Calculated properties

* WNb<sub>4</sub>Ge<sub>3</sub> (I4/mcm): GGA-PBEsol elastic stiffness constant C<sub>33</sub> 369.8 GPa, elastic stiffness constant C<sub>44</sub> 90.25 GPa, Poisson's ratio (Hill) 0.274, polycrystalline P-wave velocity 5.975 km/s, transverse acoustic velocity v<sub>T</sub> in polycrystalline form 3.336 km/s, Debye temperature (elastic) 438.6 K
* IrRuO<sub>4</sub> (Cmmm), neutral oxygen self-interstitial, 24 atoms per supercell, pure elements as reference: OFR2 (remark: doubtful: it includes the strain energy of another functional's geometry) formation energy E<sub>f</sub> 3.3 eV